{"formula": "lead zinc oxide PbZnO2", "sg": "Pmma, orthorhombic", "xc": "LDA", "remark": "doubtful: it includes the strain energy of another functional's geometry", "ΔEf [eV atom⁻¹]": -1.2}
{"formula": "AlGa3O6", "sg": "Cm", "xc": "GGA-PBE", "remark": "doubtful: it includes the strain energy of another functional's geometry", "ΔEf [eV atom⁻¹]": -2.1}
{"formula": "Sn2SiC", "sg": "P-6m2, hexagonal", "xc": "PET-OMAD-S (machine-learned potential)", "remark": "doubtful: it includes the strain energy of another functional's geometry", "ΔEf [eV atom⁻¹]": 1.9}
{"formula": "LaAlPAs", "sg": "P3m1, trigonal", "xc": "GGA-PBE", "remark": "doubtful: it includes the strain energy of another functional's geometry", "ΔEf [eV atom⁻¹]": -0.6}